Computed values

formula  space group  system  theory  remark  energy of the overall reaction per atom removed [eV]
α-AlF₃ (112̄0)  -  reaction Al* + 3 F* + CH4(g) → Al vacancy + AlF2(CH3)(g) + HF(g) at a top Al atom (originally bonded to 5 F), 1.39 nm² surface cell  HSE06-D3(BJ)//r2SCAN+rVV10  r2SCAN+rVV10 missed its lab check on which materials etch  5.54
NiCl₂(101̄4) carrying one additional NiCl₂ formula unit  -  reaction Ni* + 2 Cl* + CH4(g) → NiCl(CH3)(g) + HCl(g) at the added Ni atom (originally bonded to 4 Cl), 1.44 nm² surface cell  ωB97M-V//r2SCAN+rVV10  r2SCAN+rVV10 missed its lab check on which materials etch  3.26
(010) surface of fluorinated β-Ga₂O₃, 11.6 F atoms/nm²  -  reaction Ga* + 3 F* + DME(g) → Ga vacancy + GaF3(DME)(g) (DME = 1,2-dimethoxyethane) at a top Ga atom (originally bonded to 3 F and 2 O), 1.37 nm² surface cell  r2SCAN+rVV10  not checked against measurements; the surface is metastable, as it has a lower form  3.37
bare α-Al2O3(0001)  -  reaction Al* + 3 HCl(g) + 2 pyridine(g) → Al vacancy holding 3 H + AlCl3(py)2(g) (py = pyridine) at a top Al atom (originally bonded to 3 O), 1.37 nm² cell  RPBE//r2SCAN+rVV10  not checked against measurements  -2.76
bulk solid phase of MgO  Fm-3m  etch reaction MgO(s) + 2 HCOOH(g) → Mg(HCOO)2(g) + H2O(g)  HSE06-D3(BJ)//r2SCAN+rVV10  only r2SCAN+rVV10 has a lab check's verdict  1.27
ZnF₂(110) facet  -  reaction Zn* + 2 F* + HNMe2(g) → Zn vacancy + ZnF(NMe2)(g) + HF(g) at a top Zn atom (originally bonded to 5 F), 1.65 nm² surface cell  rev-vdW-DF2//r2SCAN+rVV10  r2SCAN+rVV10 missed its lab check on which materials etch  3.61
HfF4(100) with one added HfF4 unit  -  reaction Hf* + 4 F* + 3 SiCl4(g) → HfFCl3(g) + 3 SiFCl3(g) at the added Hf atom (originally bonded to 6 F), 1.52 nm² cell  rev-vdW-DF2//r2SCAN+rVV10  r2SCAN+rVV10 missed its lab check on which materials etch  0.58
MgF₂(110) facet  -  reaction Mg* + 2 F* + CH4(g) → Mg vacancy + MgF(CH3)(g) + HF(g) at a top Mg atom (originally bonded to 5 F), 1.58 nm² surface cell  RPBE//r2SCAN+rVV10  r2SCAN+rVV10 missed its lab check on which materials etch  6.30
fluorinated wurtzite ZnO(101̄0) with 11.9 F/nm²  -  reaction Zn* + 2 F* + 2 iPrOH(g) → Zn vacancy + Zn(OiPr)2(g) + 2 HF(g) at a top Zn atom (originally bonded to 4 F and 1 O), 1.34 nm² surface cell  HSE06-D3(BJ)//r2SCAN+rVV10  r2SCAN+rVV10 missed its lab check on which materials etch; the surface is metastable, as it has a lower form  3.21
YF₃(010) facet  -  reaction Y* + 3 F* + 2 Sn(acac)2(g) → Y vacancy + YF(acac)2(g) + 2 SnF(acac)(g) at a top Y atom (originally bonded to 8 F), 1.66 nm² surface cell  HSE06-D3(BJ)//r2SCAN+rVV10  r2SCAN+rVV10 missed its lab check on which materials etch  4.25
solid cobalt  P63/mmc  etch reaction Co(s) + Htfac(g) → Co(tfac)(g) + 0.5 H2(g) (tfac = trifluoroacetylacetonate)  RPBE//r2SCAN+rVV10  only r2SCAN+rVV10 has a lab check's verdict  2.58
β-ZrF₄ (1̄11) facet  -  reaction Zr* + 4 F* + H(Me2amd)(g) → Zr vacancy + ZrF3(Me2amd)(g) + HF(g) (Me2amd = N,N'-dimethylacetamidinate) at a top Zr atom (originally bonded to 6 F), 1.80 nm² surface cell  HSE06-D3(BJ)//r2SCAN+rVV10  r2SCAN+rVV10 missed its lab check on which materials etch  2.65
InF₃(011̄2) facet  -  reaction In* + 3 F* + 2 Sn(acac)2(g) → In vacancy + InF(acac)2(g) + 2 SnF(acac)(g) at a top In atom (originally bonded to 6 F), 1.17 nm² surface cell  RPBE//r2SCAN+rVV10  r2SCAN+rVV10 missed its lab check on which materials etch  1.51
bulk solid phase of GaF₃  R-3c  etch reaction GaF3(s) + 2 CH4(g) → GaF(CH3)2(g) + 2 HF(g)  r2SCAN+rVV10  -  4.55
bare a-HfO₂ slab  -  reaction Hf* + 4 Htfac(g) → Hf vacancy holding 4 H + Hf(tfac)4(g) (tfac = trifluoroacetylacetonate) at a top Hf atom (originally bonded to 5 O), 1.19 nm² surface cell  HSE06-D3(BJ)//r2SCAN+rVV10  r2SCAN+rVV10 missed its lab check on which materials etch; one patch of a glass that a learned potential made  -3.82
amorphous HfF4  -  reaction Hf* + 4 F* + HCOOH(g) → Hf vacancy + HfF3(HCOO)(g) + HF(g) at a top Hf atom (originally bonded to 6 F), 1.39 nm² cell  RPBE//r2SCAN+rVV10  r2SCAN+rVV10 missed its lab check on which materials etch; one site of one small amorphous model  1.12